DFT results

formula & symmetry & system & theory & remark & change in relaxed work of separation per Cd atom (bulk-to-surface segregation energy, negative if embrittling) [eV] & change in relaxed work of separation ΔW_sep/W_sep,0 relative to the pure crystal [%] \\
\hline
Mo & Im-3m & cleavage through a sheet of Cd on Mo sites in the (100) plane, 2.52 Cd per nm² or 1 per 4 primitive cells of the plane, neutral cell, cut between atomic planes 1.58 Å apart & PBEsol on rescaled r²SCAN geometries & the same calculation in r2SCAN missed its lab check; may be of another magnetic state & -3.10 & -17.9 \\